Calculated properties

crystal & symmetry & case & functional & remark & result \\
\hline
lone chromium atom on a free-standing one-layer 1T-TiS$_2$ membrane with two S vacancies, one in each face and as near each other as possible & - & at its most stable site & r2SCAN+rVV10 & the spin state depends on the k-mesh; a lower state that displaces an atom of the sheet isn't counted; a site away from the opening is lower & local magnetic moment on the Cr atom from Hirshfeld partitioning 4.03 Bohr magnetons; net spin magnetization 5 Bohr magnetons \\
aqueous cleavage of the Si-H bond of SiH-H on an edge of a ten-atom cage cut from silicon and capped with H, as on a (100) face (a cluster model of silicon) by water & - & extra explicit H2O: 3, medium: pure water, mechanism: direct with no adduct & LC-ωPBE-D3(BJ)/SMD//B3LYP-D4 & this method missed its lab check & ΔG‡(25 °C, largest rise from reactants or any earlier minimum) 134.2 kJ mol⁻¹; log10 of the Eyring rate constant per bond (s⁻¹) in pure water at 25 °C -10.7 \\
gaseous Hf(EtCp)(NMe2) & - & name: (dimethylamido)(ethylcyclopentadienyl)hafnium & ωB97M-V//ωB97X-D3(BJ) & spin-contaminated & spin multiplicity of the ground state 1 \\
Ru(0001)-(2×2) with 0.25 ML of O in hcp sites & - & Cl atom (bonded to Mo, and to Ru of the surface; one of 2 alike) of intact adsorbed MoCl5, areal coverage of 0.99 per square nanometer & RPBE ΔSCF on r2SCAN+rVV10 geometries & not checked against measurements; at best metastable, as a reacted form is lower & ΔBE(Cl 2p3/2) vs. Cl bonded to H in HCl(g) (adsorbate-free surface work function Φ added) -4.16 eV \\
S_Ni in NiAl(110) (Al/Ni-terminated, site depth 2.1 Å) & - & - & rev-vdW-DF2 & - & signed vertical distance of S above the clean slab's top atoms -1.61 Å; shift of S from its lattice site 0.54 Å; S–Ni NN distance 2.45 Å; S–Al NN distance 2.52 Å; Bader charge of the sulfur atom -1.47 e; maximum displacement of the host atoms 0.42 Å \\
aluminum nitride & - & interstitial Ag atom, using elemental reference phases for the atomic chemical potentials & rev-vdW-DF2 with HSE06 band edges & a lower state may be missing; not checked against measurements & formation energy for E$_F$ in the middle of the band gap 7.73 eV; thermodynamically stable charge state at E$_F$ = E$_{VBM}$ + E$_g$/2 1 e \\
gas-phase reaction SnH2Br2 → SnH2Br + Br & - & - & r2SCAN-D4//PBE0-D3(BJ) & - & reaction enthalpy for bond cleavage at 298 K 319.4 kJ mol⁻¹ \\
reaction cyclo[CH2CH2CH2CHCH2CH2CHCH]* → cod* + H* on Si-terminated IrSi(011) (axes b < a < c) & - & cod: 1,5-cyclooctadiene & optB88-vdW//rev-vdW-DF2 & not checked against measurements & energy of reaction with all species adsorbed separately 0.60 eV \\
BF$_3$ adsorbed on Mo(110)-(2×1)-O with 0.5 ML O in threefold hollows & - & molecular adsorption, coverage 0.89 nm⁻² & r2SCAN+rVV10 & - & surface deformation energy 0.25 eV; adsorbate contribution to the deformation energy 1.64 eV; interaction energy of adsorbate and substrate frozen in their adsorbed geometries -2.78 eV; nonlocal dispersion contribution to the adsorption energy -0.26 eV; change in vibrational zero-point energy (ZPE) due to adsorption 0.02 eV; top harmonic vibrational wavenumber of the adsorbate 1309 cm⁻¹ \\
alpha-alumina & - & interstitial Cr atom & DD-RSH-CAM & a lower state may be missing; the guest may have taken a host atom's site; less sure for a partly filled d or f shell; the host's gap may be too wide; this method missed its lab check & (2+/3+) charge transition level above the VBM 5.54 eV; (2+/3+) charge transition level below the CBM 4.44 eV \\
H-terminated Si(111) with one H per top-layer Si atom & - & etch step (*Si)3SiF + HF(g) + NH3(g) → (*Si)2SiF2 + *SiH + NH3(g) (HF breaking the Si-Si back bond, with NH3 as the proton's relay), 1.15 nm² surface cell & r2SCAN+rVV10 & the saddle covers only a later part of the step & r(Si-F) at the TS, bond formed 1.67 Å; r(N-H) at the TS, bond formed 1.02 Å; r(Si-H) at the TS, bond formed 1.83 Å; F-H separation at the saddle point (bond broken in the reaction) 2.64 Å; N-H separation at the saddle point (bond broken in the reaction) 1.50 Å; r‡(Si-Si), bond cleaved in the reaction 2.70 Å \\
AgLi$_2$Sn & F-43m & (001) surface orientation, in-plane transport direction orthogonal to [110], no grain boundaries, purely diffuse surface scattering & r2SCAN + a Boltzmann size-effect model & not checked against measurements; its bulk resistivity comes from a calculation that missed its lab check & resistivity at 295 K for a film thickness of 5 nm 19.8 μΩ-cm; resistivity at 295 K for a film thickness of 10 nm 14.9 μΩ-cm; resistivity at 295 K for a film thickness of 20 nm 12.0 μΩ-cm \\
an isolated pair of neutral Ga and Hf atoms & - & lowest electronic state found, head-on collision, by centre-of-mass energy & scalar-relativistic Hartree-Fock & not checked against measurements & classical turning point at 300 eV 0.878 Å; classical turning point at 1000 eV 0.657 Å; classical turning point at 3000 eV 0.4809 Å \\
a-SiO$_2$ slab with 4.1 surface OH per nm² & - & isopropoxodimethylaluminium adsorbed on a full inhibitor layer of (dimethylamino)trimethylsilane (bound by SiMe3(NMe2) + H* → SiC3H9* + C2H7N; 2.8 per nm²), 1.45 nm² supercell & ωB97M-V//r2SCAN+rVV10 & not checked against measurements; one patch of a glass that a learned potential made; the slab has a lower form & molecular adsorption energy, E(surface + molecule) − E(surface) − E(molecule) -0.75 eV \\
glassy InGaZnO$_4$ & - & O atom (bonded to 1 In, 1 Ga and 1 Zn; 3.09 Å from the defect) at an O vacancy (charge 0; the missing O was bonded to 2 In and 2 Ga; nearest metals In at 1.6 Å, Ga at 2.0 Å, Ga at 2.4 Å, In at 2.6 Å and Zn at 2.9 Å) & r2SCAN meta-GGA & such values missed their lab check; a learned potential made the glass & C_Q(¹⁷O) 4.11 MHz; quadrupolar asymmetry parameter η$_Q$ 0.65 \\
cubic diamond (carbon) & - & C interstitial, most favourable atomic arrangement for each defect charge & HSE06 hybrid DFT & the spin is unsure & lowest principal value of the force dipole tensor at defect charge q = 0 (positive when it dilates the crystal) 16.4 eV; second-largest principal component of the elastic dipole tensor for charge state 0 (positive if the defect expands the lattice) 16.4 eV; largest eigenvalue of the defect force-dipole tensor at charge 0 (positive when the defect expands the lattice) 59.5 eV \\
NH$_3$ on the chlorinated rutile TiO$_2$(110) surface carrying 2.6 terminal and 2.6 bridging Cl atoms per nm² & - & molecular adsorption, coverage 0.87 nm⁻² & r2SCAN+rVV10 & - & surface deformation energy 0.33 eV; adsorbate contribution to the deformation energy 0.01 eV; interaction energy of adsorbate and substrate frozen in their adsorbed geometries -1.95 eV; nonlocal dispersion contribution to the adsorption energy -0.20 eV; change in vibrational zero-point energy (ZPE) due to adsorption 0.13 eV; top harmonic vibrational wavenumber of the adsorbate 3550 cm⁻¹ \\
Na adatom on a free-standing 1H-MoSe$_2$ monolayer with a V_Se2 column vacancy (top and bottom Se of the same column missing) & - & - & RPBE on r2SCAN+rVV10 geometries & not checked against measurements & cross-layer diffusion barrier starting at the landing site 4.47 eV \\
gaseous dmae & - & name: 2-dimethylaminoethoxyl radical & ωB97M-V without VV10//ωB97X-D3(BJ) & - & μ 2.21 D \\
complexation equilibrium [Zn(H$_2$O)$_6$]²⁺ + Cl⁻ ⇌ [ZnCl(H$_2$O)$_5$]⁺ + H$_2$O in water & - & - & r2SCAN-D4/SMD//B3LYP-D4 with no outer waters & the same calculation in ωB97M-V/SMD missed its lab check; the method's mean absolute error on like measurements is 8.8 log units & base-10 logarithm of the binding constant K at 25 °C 8.6 \\
Hf$_2$Hg & I4/mmm & DFT-r2SCAN optimised crystal structure & HSE06 hybrid DFT & the lattice has imaginary phonons at 295 K in one or more functionals & areal ballistic conductance for transport normal to the (001) plane 0.282 ×10¹⁵ S/m²; areal ballistic conductance for transport normal to the (100) plane 0.495 ×10¹⁵ S/m²; areal ballistic conductance for transport normal to the (110) plane 0.552 ×10¹⁵ S/m²; areal ballistic conductance for transport normal to the (101) plane 0.483 ×10¹⁵ S/m²; areal ballistic conductance for transport normal to the (111) plane 0.541 ×10¹⁵ S/m² \\
a-HfO$_2$ slab with 6.7 surface OH per nm² & - & reaction HfCl4 → HfCl3* + Cl* at a full inhibitor layer of trimethoxy(phenyl)silane (bound by SiPh(OMe)3 + H* → SiC8H11O2* + CH4O; 2.5 per nm²), 1.19 nm² supercell & rev-vdW-DF2//r2SCAN+rVV10 & not checked against measurements; an unconfirmed saddle; one patch of a glass that a learned potential made & transition-state energy relative to the separated reactants 1.22 eV; E$_a$ from the adsorbed state 1.95 eV; shift of the transition-state energy by the inhibitor, inhibited less uninhibited surface, each at its best site 2.98 eV \\
the gas-phase reaction Hf(CH3)2Cp2 + Si(OH)(CH3)(OSiH3)2 → Hf(OSi(CH3)(OSiH3)2)(CH3)2Cp + CpH & - & second reactant: a molecular model of a silanol beside a methyl; surface modeled: a low-k organosilicate & ωB97M-V//ωB97X-D3(BJ) & - & Eckart tunneling correction factor for the highest transition state at 100 °C 3.3; Eckart tunneling correction factor for the highest transition state at 200 °C 2; Eckart tunneling correction factor for the highest transition state at 300 °C 1.6; Eckart tunneling correction factor for the highest transition state at 400 °C 1.4 \\
Cu2O(100) with 5.6 bridging OH per nm² (a model of copper's native oxide) & - & reaction OH* + aniline → NHPh* + H2O, 1.43 nm² cell & HSE06-D3(BJ)//r2SCAN+rVV10 & r2SCAN+rVV10 missed its lab check on barriers & E$_a$ from the adsorbed state 0.84 eV; transition-state energy relative to the separated reactants -0.13 eV \\